According to r²SCAN+rVV10, Cd<sub>8</sub>Te<sub>7</sub>Se [F-43m, cubic] (remark: without LO-TO splitting) has a top optical phonon of 162 cm⁻¹.
According to DFT-r2SCAN, Ba6Re2ON6 [R-3] (remark: without LO-TO splitting) has a top optical phonon of 909 cm⁻¹.
According to DFT-r2SCAN, Pr3ReO7 [Cmcm] (remark: has imaginary modes; without LO-TO splitting) has a top optical phonon of 755 cm⁻¹.
According to DFT-r2SCAN, KZnP [P6<sub>3</sub>/mmc, hexagonal] (remark: without LO-TO splitting) has a top optical phonon of 323 cm⁻¹.
According to r²SCAN+rVV10, InOCl [Pmmn] (remark: without LO-TO splitting) has a top optical phonon of 641 cm⁻¹.
According to DFT-r2SCAN, theta-Ni2Si [P63/mmc] (remark: has imaginary modes; without LO-TO splitting) has a top optical phonon of 409 cm⁻¹.
At the r²SCAN+rVV10 level, KYTe<sub>2</sub> [R-3m, rhombohedral] (remark: without LO-TO splitting) shows a top optical phonon of 186 cm⁻¹.
According to r²SCAN+rVV10, MgGa<sub>2</sub>S<sub>4</sub> (magnesium thiogallate) [R-3m, rhombohedral] (remark: without LO-TO splitting) has a top optical phonon of 470 cm⁻¹.